Simulation summary

According to rev-vdW-DF2, Si3H8 adsorbed on Ru/Si-terminated CsCl-type RuSi(110) precovered with 2.1 tmm per nm² (0.97 nm² cell, tmm: trimethylenemethane) (remark: an adsorbate has partly split; it may split as it lands) has a shortest bond from adsorbate Si to surface Ru of 2.37 Å, a shortest bond from adsorbate H to surface Ru of 1.73 Å, a longest Si-H bond length within the adsorbate of 1.69 Å and a longest Si-Si bond length within the adsorbate of 2.83 Å.